First-principles data

* solid Hf(C11H19O2)4 (C11H19O2 has SMILES CC(C)C(=O)C=C([O-])CC(C)(C)C), C2/c molecular crystal with 2 formula units in the primitive unit cell: rev-vdW-DF2 (remark: this method missed its lab check on differences between like compounds) change in zero-point energy on sublimation -2.8 kJ/mol
* sublimation 1/2 Zn2(C9H18NO)2(Et)2(s) → ZnC11H23NO(g) (C9H18NO has SMILES CC1(C)CCCC(C)(C)N1[O-]), molecular crystal in P$\bar{1}$, 1 formula unit in the primitive cell, disorder replaced by one ordered configuration: rev-vdW-DF2 (remark: this method missed its lab check on differences between like compounds) change in zero-point energy on sublimation -1.1 kJ/mol
* solid W(C9H14N2)(CO)5 (C9H14N2 has SMILES C=CCN1[C-]=[N+](CC=C)CC1), P21/c molecular crystal with 4 formula units in the primitive unit cell: rev-vdW-DF2 (remark: this method missed its lab check on differences between like compounds) change in zero-point energy on sublimation -4.9 kJ/mol
* reaction HgI$_{2}$(cr) = HgI$_{2}$(g), layered, space group I41/amd, Z = 8 per primitive cell: rev-vdW-DF2 (remark: this method missed its lab check on differences between like compounds) change in zero-point energy on sublimation -0.8 kJ/mol
* solid Os(C14H15)(C5Me5) (C14H15 has SMILES Cc1c2c(c(C)[c-]3cccc13)CCC2), molecular crystal, sp. gr. P$\bar{1}$, Z(primitive) = 2, assumed isotypic with the Ru analogue: rev-vdW-DF2 (remark: this method missed its lab check on differences between like compounds) change in zero-point energy on sublimation -3.3 kJ/mol
* solid Zr(C11H19O2)4 (C11H19O2 has SMILES CC(C)C(=O)C=C([O-])CC(C)(C)C), molecular crystal, sp. gr. C2/c, Z(primitive) = 2, assumed isotypic with the Hf analogue: rev-vdW-DF2 (remark: this method missed its lab check on differences between like compounds) change in zero-point energy on sublimation -2.9 kJ/mol
* solid-phase Be$_{4}$(NO$_{3}$)$_{6}$O, molecular crystal, space group Pa-3, 8 formula units per primitive cell: rev-vdW-DF2 (remark: this method missed its lab check on differences between like compounds) change in zero-point energy on sublimation -4.2 kJ/mol